Calculations on an extra Li atom in hydrogenated amorphous carbon (a-C:H) with 36% H (mean over cells' lowest sites) with r²SCAN (remark: not checked against measurements; the glass is a bond-switching model; charge or spin leaves the guest in some cells) yield a transition level above valence band (+1/0) of 1.07 eV.
With r2SCAN+rVV10, we obtain for the reaction O-Hf(NEtMe)3* + H2Se → O-Hf(NEtMe)2(SeH)* + HNEtMe (co-reactant's ligand exchange; following O-H* + Hf(NEtMe)4 → O-Hf(NEtMe)3* + HNEtMe; the grafted Hf is bonded to one O and one OH of the surface) on hydroxylated (101) surface of α-cristobalite SiO₂, 4.9 OH nm⁻², all single silanols (periodic surface cell, 1.63 nm²) (remark: not checked against measurements; other bonds change too) a reaction energy (from the separated reactants to the separated products) of -1.18 eV and a reaction energy (from the separated reactants to the adsorbed products, before desorption) of -0.64 eV.
With ωB97M-V//ωB97X-D3(BJ), we obtain for gaseous W(OMe)2⁺ (cation of: dimethoxotungsten) a ground-state spin multiplicity of 4.
Calculations on a vacuum-separated HfO₂ (1̄11) slab containing 6 cation layers and constructed from the monoclinic structure (space group P21/c) (bare, doped with 1 Y for Hf and 1 interstitial H per 44 Å² cell, dopants in the second cation layer) with r2SCAN+rVV10 (remark: not checked against measurements) yield a solution energy (taking up bixbyite Y2O3 and H2O and giving off monoclinic HfO2) of 0.132 eV per Y and a change on doping in the vacuum-level step (face near the dopants minus far face) of 0.06 eV.
With HSE, we obtain for Al on Ga's site next to a vacancy of Ga in wurtzite GaN (P63mc) (charge 0, spin 3/2, about Cs symmetry, nucleus: Ga with 4 N at 1.92 to 1.96 Å, 1.92 Å from the atom with the most spin, mean of 2 alike, the lower in isotropic coupling's size of 2 such) a quadrupole coupling eQVzz/h of ⁶⁹Ga of 8.22 MHz, a field-gradient asymmetry η of 0.71, a net spin on the atom (in its Voronoi cell) of -0.005 electrons, a net s spin on the atom (in its PAW sphere) of -0.005 electrons, a net p spin on the atom (in its PAW sphere) of -0.009 electrons and a net d spin on the atom (in its PAW sphere) of 0.008 electrons.
Calculations on bond scission in a free SiH(CF₃) molecule to form SiH and CF₃ with PBE0-D3(BJ)//ωB97X-D3(BJ) (remark: not checked against measurements) yield a bond dissociation energy at 0 K of 2.84 eV.
Calculations on the reaction Ru(chd)(CO)3 → Ru(CO)3* + chd* (Ru(chd)(CO)3 = tricarbonyl(1,3-cyclohexadiene)ruthenium) on bare Cu(111) surface (simulation cell cross-section 0.88 nm²) with optB88-vdW//r2SCAN+rVV10 (remark: r2SCAN+rVV10 missed its lab check on barriers; a lower path may exist; a lower, reacted state exists; crowded by its periodic images) yield an activation barrier (from the adsorbed state) of 0.05 eV.
Calculations on the reaction Al(SCH3)3* → Al(SCH3)3(g) at the added Al atom (originally bonded to 5 F) on α-AlF3(01-12) with one added AlF3 unit (1.92 nm² cell) with RPBE//r2SCAN+rVV10 (remark: not checked against measurements) yield a desorption energy of the etch product of 1.47 eV.
With HISS + one-dimensional multiphonon theory with HSE06 coupling, we obtain for lithium at the indium position in zinc-blende indium phosphide (μ_tot(q = -1) = 1 μB, μ_tot(q = -2) = 0 μB) (remark: other routes probably dominate; such values missed their lab check badly, and real capture can be far faster) a direct multiphonon capture cross-section at 300 K (electron capture at charge -1) of 6.4e-20 cm².
With HSE06 on r2SCAN geometries, we obtain for an In atom (bonded to 6 O at 2.10 to 2.30 Å) in amorphous In-Ga-Zn oxide (In:Ga:Zn = 1:1:4) (defect-free, quenched sample 2) (remark: such values missed their lab check, which had only other elements; a learned potential made the glass) a quadrupole coupling C_Q of ¹¹⁵In of -173 MHz.
Calculations on the gas-phase reaction Rh(Me-amd)(CO)2 + H2 → RhH(CO)2 + HMe-amd (Me-amd: N,N'-dimethylacetamidinato) with ωB97M(2)//PBE0-D3(BJ) (remark: not checked against measurements; the saddle lies below the separated products; a lower saddle may have been missed; oxidative addition wasn't searched) yield an activation enthalpy at 298 K (one step, from separated reactants) of 78.9 kJ/mol.
Calculations on a bilayer of α-In2Se3-type Ga2Se3 (fourfold side up) on α-In2Se3-type Ga2Se3 (fourfold side down) sliding from AbBcA BaCcB to AbBcA CbAaC stacking (atomic planes listed from the bottom, A/B/C for anions and a/b/c for cations) with optB86b-vdW (remark: not checked against measurements) yield a lattice constant (fixed at the lone layer's) of 3.800 Å, a change in the electrostatic potential step (vacuum above minus below) of -104.0 mV, a switchable 2D polarization (half the magnitude of the change in the vertical dipole per area) of 0.460 pC/m, a 2D elastic constant C11 of one layer of 85.7 N/m and a 2D elastic constant C12 of one layer of 37.5 N/m.
Calculations on a surface Si atom (bonded to 3 Si, and to As of the adsorbate; 0.5 Å below the adsorbate-free surface's top heavy atom) beside intact adsorbed AsH3 on bare Si(100), with buckled dimers (p(2×2)) (coverage 0.85 per nm²) with r2SCAN+rVV10 (remark: at best metastable, as a reacted form is lower) yield a shortest bond length Si-Si of 2.36 Å, a longest bond length Si-Si of 2.42 Å and a bond length Si-As (to the adsorbate) of 2.42 Å.
With DD-RSH-CAM (Thomas-Fermi range), we obtain for amorphous In-Y oxide (In:Y = 5:1) (remark: a learned potential made the glass; not checked against measurements; this method's gaps are too wide, to judge by measurements on In-Ga-Zn oxides; larger cells give narrower gaps) a calculated gap with tail states of 3.82 eV.
Calculations on the gas-phase dissociation ZnEt(SMe) → ZnEt + SMe with B2GP-PLYP-D3(BJ)//ωB97X-D3(BJ) (remark: not checked against measurements) yield a bond dissociation energy at 0 K of 3.28 eV.
With transition-state theory on HSE06-D3(BJ)//r2SCAN+rVV10, we obtain for the reaction N-H* + MoO2Br2 → N-MoO2Br* + HBr on AlN(0001), with NH2 on three in four of the top Al atoms and NH3 on the rest (1.00 nm² cell, gas at 10 Pa) (remark: r2SCAN+rVV10 missed its lab check on sticking probabilities; includes a surface proton's move; the polar slab has an unscreened field) a Arrhenius activation energy of the reaction from the adsorbed state (250 °C) of 0.60 eV and a log10 of the rate constant of the reaction from the adsorbed state in s⁻¹ (250 °C) of 7.9.